compound & space group & method & result & measured \\
\hline
Cu2S & P21/c & r2SCAN+rVV10 & heat of formation -0.16 eV/atom & formation enthalpy -19 kcal/mol (crystalline, from alpha sulfur) \\
GdHgCd2 & Cmcm & r²SCAN & calculated band gap E_g 0.00 eV & - \\
OsIrB2 & P-6m2 & r²SCAN & heat of formation -0.22 eV/atom & - \\
RbSrCl3 & Pnma & r2SCAN+rVV10 & ρ 2.84 g/cm³; energy relative to competing phases 33 meV per atom; atomization energy per atom 4.00 eV/atom & - \\
FeBe4Si & F-43m & r²SCAN & shear modulus of elasticity 176 GPa; Young's modulus of elasticity 401 GPa & - \\
Ba2ZnF6 & I4/mmm & PBE0 & calculated band gap E_g 8.04 eV & - \\
BeVO2(AsO4) & P1 & G0W0@r2SCAN, before the exciton & calculated G0W0 band gap without excitonic effects 5.92 eV & - \\
MoSi2N4 & P6_3/mmc & derived from the RPA on formation and cohesion (on PBEsol's orbitals) & ΔE_f per N atom (RPA) -1.65 eV & - \\